According to LDA, Au<sub>5</sub>Rb (space group #191) (under +1.8% shear between [1-100] and [11-20]) has a near-Fermi-level density of states (DOS, window half-width ≈ 0.2 eV) of 0.207 states/eV per atom, an E<sub>strained</sub> − E<sub>unstrained</sub> of 0.807 meV/atom and a shearing stress of 0.687 GPa.

According to optB88-vdW, CsCl-type AlIr (at a pressure of 8 GPa) has a near-Fermi-level density of states (DOS, window half-width ≈ 0.2 eV) of 0.248 states/eV per atom and a mean magnitude of the group velocity on the Fermi surface of 3.920 10⁵ m/s.

At the PBE level, FePt<sub>9</sub> (space group #187) shows a near-Fermi-level density of states (DOS, window half-width ≈ 0.2 eV) of 1.505 states/eV per atom, a spin polarisation near the Fermi level of -0.99 % and a maximum site-projected spin moment of 2.978 μ_B.

According to rev-vdW-DF2, CoH<sub>3</sub>Pb (space group #63) has a near-Fermi-level density of states (DOS, window half-width ≈ 0.2 eV) of 0.452 states/eV per atom and a spin polarisation near the Fermi level of -28.06 %.